Simulation summary

We ran r2SCAN on Sb_Cu in SrCu₃O₄ in Pm3̄n, #223 (substituted fraction x = 1/12) and found that its ΔV/V (per-atom volumes) is 3.516 %.